Calculated properties

r²SCAN predicts that Pd₅Cu (space group C2/m) has a mean Bader charge on palladium atoms of -0.06 e and a mean Bader charge on copper atoms of 0.30 e.